First-principles data

- process e⁻ + WCl3(OH) → WCl3 + OH⁻ (dissociative attachment, gas phase): PBE0-D3(BJ)//ωB97X-D3(BJ) (remark: not checked against measurements) thermochemical threshold Eth(0 K) 2.51 eV
- loss of F⁻ on electron attachment to an isolated (CF3)2C=CH2 molecule to leave neutral CF3C(CF2)CH2, parent molecule: hexafluoroisobutene: B2GP-PLYP-D3(BJ)//ωB97X-D3(BJ) (remark: not checked against measurements) thermochemical threshold Eth(0 K) 1.47 eV
- gas-phase ion-pair formation e⁻ + InCl(NEtMe) → In(NEtMe)⁺ + Cl⁻ + e⁻: ωB97M-V//ωB97X-D3(BJ) (remark: not checked against measurements) thermochemical threshold Eth(0 K) 5.68 eV
- the gas-phase dissociative electron attachment e⁻ + RuF(CO) → RuF⁻ + CO: PBE0-D3(BJ)//ωB97X-D3(BJ) (remark: not checked against measurements) thermochemical threshold Eth(0 K) 0.93 eV
- gas-phase dissociative electron attachment e⁻ + BiPh2 → BiPh⁻ + Ph: PBE0-D3(BJ)//ωB97X-D3(BJ) (remark: not checked against measurements) thermochemical threshold Eth(0 K) 0.92 eV
- MnS⁺ formation from gas-phase MnS2 (e⁻ + MnS2 → MnS⁺ + S + 2e⁻): r²SCAN-D4//ωB97X-D3(BJ) (remark: not checked against measurements) thermochemical threshold Eth(0 K) 11.36 eV
- process e⁻ + RhI(CO)3 → RhI(CO)2⁻ + CO (DEA, gas phase): ωB97M-V//ωB97X-D3(BJ) (remark: not checked against measurements) thermochemical threshold Eth(0 K) -0.96 eV
- the gas-phase dissociative electron attachment e⁻ + Hthd → (CH3)2CC(OH)CHC(O)C(CH3)3⁻ + CH3, parent molecule: 2,2,6,6-tetramethyl-3,5-heptanedione (enol): r²SCAN-D4//ωB97X-D3(BJ) (remark: not checked against measurements) thermochemical threshold Eth(0 K) 0.98 eV